Ge₂Ta₃ (space group P4/mbm, No. 127), neutral v_Ge center, 30-atom supercell, Ge-rich conditions; MACE-MPA-0 (machine-learned potential); energy of formation: 1.8 eV
As₄La₂ScZr (space group P2/m, No. 10), neutral La_Sc center, 32-atom cell, μ_i = μ_i(pure element); hybrid DFT (HSE06) (remark: doubtful: it includes the strain energy of another functional's geometry); energy of formation: 0.0 eV
CaAl2S2Se2 (space group Cccm), neutral Se vacancy, 56-atom cell, from the pure elements; DFT (r2SCAN); energy of formation: 3.6 eV
Hf2TiNi4Ge4 (space group Immm), neutral Ge-on-Ni antisite, 33-atom cell, from the pure elements; DFT (r2SCAN); energy of formation: 2.6 eV
HfSn3S8 (space group Pm), neutral S vacancy (site 4 of 8), 24-atom cell, from the pure elements; r²SCAN+D3(BJ); energy of formation: 2.1 eV
Al₃BaZn (space group I4mm, No. 107), neutral v_Al center (4-fold site), 45-atom cell, μ_i = μ_i(pure element); PET-MAD-S 1.6 (machine-learned potential); energy of formation: 1.4 eV
As₂B₅N₂P (space group Cm, No. 8), neutral v_B center (site 4 of 5), 30-atom cell, μ_i = μ_i(pure element); DFT (r2SCAN) (remark: doubtful: a reported test of magnetic order or of stability may not show what is said of it); energy of formation: 0.5 eV
AgCuO₂ (space group P6₃/mmc, No. 194), neutral Hᵢ center, 32-atom cell, μ_i = μ_i(pure element); r²SCAN+rVV10 (remark: doubtful: it includes the strain energy of another functional's geometry); energy of formation: -0.3 eV
SrCaBi6 (space group P4/mmm), neutral Bi-on-Ca antisite, 32-atom cell, from the pure elements; MS1 (remark: doubtful: it includes the strain energy of another functional's geometry); energy of formation: 3.0 eV
EuLiPSe₄ (space group Ama2, No. 40), neutral v_P center, 28-atom cell, μ_i = μ_i(pure element); DFT (PBEsol); energy of formation: 1.3 eV
AgCr₄S₈Zn (space group I4̄m2, No. 119), neutral Ag_Cr center, 28-atom cell, μ_i = μ_i(pure element); DFT (PBEsol); energy of formation: 2.6 eV
Ba2CaCu2ZnO6 (space group P4/mmm), neutral O vacancy (5-fold site), 48-atom cell, from the pure elements; DFT (PBEsol); energy of formation: 3.5 eV